vdW-DF3-opt2 predicts that a (10-10)-oriented Ti6In2O surface in No. 164 (20.3 Å thin film) has a mean density of states in a window of roughly ±0.2 eV centred on E_F of 1.222 states/eV per atom. HSE06 gives a (110)-oriented TaRhCoZn surface in No. 216 (6.4 Å thin film) a net spin moment of 0.24 μ_B/atom. PBEsol gives the (11-20) surface of AgRu in R-3m (5.4 Å film) a mean density of states in a window of roughly ±0.2 eV centred on E_F of 1.445 states/eV per atom. BEEF-vdW gives a neutral Vac(Rh) center (next to 2 Mo and 10 Rh) in MoRh7 in No. 225 (32-atom simulation cell, Mo-rich chemical potentials) (remark: doubtful: it includes the strain energy of another functional's geometry) a formation energy E_f of 1.74 eV. PBEsol+DMFT gives a B(C) center (site 1 of 3) in CrZrTaC3 in No. 44 (sublattice concentration 1/15) a largest persistent d-electron local moment in the paramagnet of 1.827 μB and a maximum instantaneous local moment of a d shell of 2.507 μB. r²SCAN+rVV10 gives Ge2SbS3 in No. 11 a mean layer spacing of 6.089 Å. r2SCAN predicts that Sc3NiAu2 in No. 157 has an a-axis lattice constant of 8.107 Å and a lattice constant c of 11.55 Å. optB88-vdW predicts that Ti5Tl3 in Cmmm has a net spin moment of 0.11 μ_B/atom. HSE06 predicts that B4PAsBiSb in Pm has a volume per atom of 15.7 Å^3/atom. HSE06 gives P substituting for S (site 1 of 2) in YCuS2 in P212121 (1 in 16) (remark: doubtful: it includes the strain energy of another functional's geometry) a ΔE_sub of 2.77 eV. r2SCAN predicts that a neutral Vac(Li) center in LiTl2TiCl6 in No. 148 (40 atoms per supercell) (remark: doubtful) has a mean density of states in a window of roughly ±0.4 eV centred on E_F of 0.192 states/eV per atom. r2SCAN predicts that ordered CdSnP1.5As0.5 in No. 5 has a ΔH_f of -0.18 eV/atom. r²SCAN+SOC predicts that a (10-10)-oriented La3Rh2CuIn3 surface in No. 189 (19.5 Å thin film) has a surface energy of 1.06 J m-2. HSE06+D3(BJ) gives a nanosheet of ordered Hf0.75Ti0.25S1.25Se0.75 in No. 8 (1L) an electron band mass of 0.53 m_e. vdW-DF3-opt2 gives ordered Cd0.25Hg0.75As2 in No. 21 (remark: doubtful: it includes the strain energy of another functional's geometry) a mixing energy relative to CdAs2 and HgAs2 in the I4122 structure of 3.356 meV per atom. r2SCAN gives a Pd(Cu) center in T′-La2CuO4 in No. 139 (sublattice concentration 1/5) an a-axis lattice constant of 4.004 Å, a lattice constant c of 12.62 Å, a mean dopant-site bond length (CN = 4) of 2.081 Å and a relative change in mean atomic volume of 0.649 %. PBEsol predicts that a Si(Bi) center (site 3 of 4) in Bi4Ta2O11 in No. 2 (sublattice concentration 1/8) (remark: doubtful: the result may have an error that comes from the set-up or the analysis) has a mean dopant-site bond length (CN = 7) of 2.270 Å. PBEsol gives Ag4Zn3 in P6/mmm a mean density of states in a window of roughly ±0.4 eV centred on E_F of 0.321 states/eV per atom. PBEsol gives a neutral O(i) center in CrAu5 in No. 65 (24-atom simulation cell, Au-rich chemical potentials) a formation energy E_f of 0.93 eV. MACE-MPA-0 (machine-learned potential) gives a (001)-oriented TiTaO4 surface in No. 13 (5.0 Å thin film) a surface energy of 0.69 J m-2. HSE12s predicts that a (100)-oriented Pd6SnTe2 surface in No. 107 (8.0 Å thin film) (remark: doubtful: it includes the strain energy of another functional's geometry) has a surface energy of 0.86 J m-2. BEEF-vdW gives Sc4AsTe4 in No. 87 a ΔH_f of -1.16 eV/atom. r2SCAN predicts that a Li(Ge) center in L12 Fe3Ge (sublattice concentration 1/8) has an a-axis lattice constant of 3.649 Å, a mean dopant-site bond length (CN = 12) of 2.565 Å and a relative change in mean atomic volume of -1.385 %. r²SCAN+SOC predicts that a neutral Pt(Cu) center (site 2 of 3) in Pt6AuCu5 in No. 71 (36 atoms per supercell) has a mean density of states in a window of roughly ±0.4 eV centred on E_F of 0.900 states/eV per atom.